DFT results

- Si host + 1 Cu + 1 Si + 2 H (q = +1, config. 165933): PBEsol relative energy (starting structure = 0) -1.89 eV